## Bi3SbTe6 in R-3m, H atom occupying a Te lattice site (H_Te), ordered alloy, 3-fold Bi-coordinated 6c site, mean host bond length 3.07 Å
DD-RSH-CAM results
remark: this charge state isn't settled
shortest H–Bi separation, defect charge +1: 1.91 Å
displacement of H from the lattice site in charge state +1: 1.21 Å
shortest H–Bi separation, defect charge -3: 1.84 Å
displacement of H from the lattice site in charge state -3: 1.52 Å